Calculated properties

At the r²SCAN level, NiPtSi3 (space group No. 164) shows a crystal density of 7.86 g/cm^3, an energy relative to competing phases of 17 meV/atom, a cohesive energy E_c of 5.33 eV/atom and a density of states at the Fermi energy of 0.25 per eV per atom.
According to r²SCAN, MgB16N16 (space group No. 160) has a crystal density of 3.48 g/cm^3, an energy relative to competing phases of 140 meV/atom and a cohesive energy E_c of 6.57 eV/atom.
According to r²SCAN, LaYCu6Ga4Rh4O24 (space group No. 10) has a crystal density of 6.99 g/cm^3, an energy relative to competing phases of 24 meV/atom and a cohesive energy E_c of 4.84 eV/atom.
At the r²SCAN+D4 level, GeBr2 (space group No. 164) shows a crystal density of 4.33 g/cm^3 and an energy relative to competing phases of 27 meV/atom.
According to r²SCAN, Cs8Mg32Sb3As21 (space group No. 99) has a crystal density of 3.53 g/cm^3, an energy relative to competing phases of 7 meV/atom and a cohesive energy E_c of 2.80 eV/atom.
According to vdW-DF3-opt2, RbPb2I2Br3 (space group No. 121) has a crystal density of 5.97 g/cm^3 and an energy relative to competing phases of 9 meV/atom.
According to r²SCAN, pyrite-type PdSe2 has a crystal density of 7.24 g/cm^3, an energy relative to competing phases of 43 meV/atom, a cohesive energy E_c of 3.33 eV/atom and a density of states at the Fermi energy of 0.60 per eV per atom. When PdSe2 (distorted pyrite-type orthorhombic, Pbca) is measured, the density is 6.77 g/cm³.
According to r²SCAN, CaYNi4 (space group No. 71) has a crystal density of 5.82 g/cm^3, an energy relative to competing phases of 93 meV/atom, a cohesive energy E_c of 4.32 eV/atom and a density of states at the Fermi energy of 0.55 per eV per atom.
At the r²SCAN+rVV10 level, NaLi5LaSb3 (space group No. 160) shows a crystal density of 4.32 g/cm^3, an energy relative to competing phases of 5 meV/atom and a cohesive energy E_c of 3.07 eV/atom.
At the r²SCAN level, Ni9Be2Ge4 (space group No. 121) shows a crystal density of 8.34 g/cm^3, an energy relative to competing phases of 23 meV/atom, a cohesive energy E_c of 4.63 eV/atom and a density of states at the Fermi energy of 0.46 per eV per atom.
According to r²SCAN+rVV10, KBa4Sr3Bi3Te3 (space group No. 146) has a crystal density of 5.61 g/cm^3, an energy relative to competing phases of 33 meV/atom and a cohesive energy E_c of 3.69 eV/atom.
At the r²SCAN level, NdCoSi2 (space group No. 63) shows a crystal density of 6.29 g/cm^3, an energy relative to competing phases of -21 meV/atom and a density of states at the Fermi energy of 0.47 per eV per atom.